Compound, Symmetry, Case, lab value, Theory, Result
Al2V3Mo7O18, P1, -, -, r2SCAN+U, volumetric mass density 5.90 g/cc; energy above the lowest-energy combination of other phases 40 meV/atom
UFe4Al8, I4/mmm, -, density 5.85 g/cm³ (ThMn12 type), r2SCAN, volumetric mass density 5.88 g/cc; energy above the lowest-energy combination of other phases -27 meV/atom; atomization energy per atom 4.38 eV atom⁻¹; Fermi-level density of states 0.53 per eV per atom
WSe2, P63/mmc, -, "WSe2 (hexagonal, P63/mmc): density 9.2 g/cm³ (298 K)", r2SCAN+D4, volumetric mass density 8.70 g/cc; energy above the lowest-energy combination of other phases 12 meV/atom
LaMnOsO6, P312, -, -, r2SCAN, volumetric mass density 6.84 g/cc; energy above the lowest-energy combination of other phases -25 meV/atom; atomization energy per atom 5.82 eV atom⁻¹
Y8As3I8, P2/m, -, -, r2SCAN+rVV10, volumetric mass density 5.22 g/cc; atomization energy per atom 4.49 eV atom⁻¹; Fermi-level density of states 0.194 per eV per atom
Zr5S9F2, C2/m, -, -, r2SCAN+rVV10, volumetric mass density 3.47 g/cc; atomization energy per atom 5.76 eV atom⁻¹
Y2Pt3Si, P21/c, spin polarization neglected, -, r2SCAN, volumetric mass density 11.38 g/cc; atomization energy per atom 6.26 eV atom⁻¹; Fermi-level density of states 0.433 per eV per atom
AuGaTe2, I-42d, -, -, r2SCAN, volumetric mass density 7.20 g/cc; atomization energy per atom 2.97 eV atom⁻¹
tantalum diboride (TaB2), P63/mmc, -, "TaB2 (P6/mmm): density 12.58 g/cm³; TaB2 (hexagonal, P6/mmm): cohesive energy 7.37 eV per atom (atomization energy from thermochemical data at 298 K)", r2SCAN, volumetric mass density 11.52 g/cc; atomization energy per atom 7.49 eV atom⁻¹; Fermi-level density of states 0.07 per eV per atom
rock-salt CdS, Fm-3m, -, "CdS (P63mc): cohesive energy 2.84 eV per atom (heats of formation); CdS (greenockite, hexagonal, P63mc): density 4.82 g/cm³", PBE, volumetric mass density 5.78 g/cc; energy above the lowest-energy combination of other phases 136 meV/atom; atomization energy per atom 2.43 eV atom⁻¹
LiTlGeCl4, Cc, -, -, r2SCAN, volumetric mass density 3.76 g/cc; atomization energy per atom 3.12 eV atom⁻¹
AgVSe2, Cm, -, -, r2SCAN+rVV10, volumetric mass density 6.29 g/cc; energy above the lowest-energy combination of other phases 64 meV/atom; atomization energy per atom 3.99 eV atom⁻¹; Fermi-level density of states 0.29 per eV per atom